Simulation summary

[r²SCAN] Ba2ScO4 (I4/mmm), (001) surface, 6.6 Å film: workfunction = 4.21 eV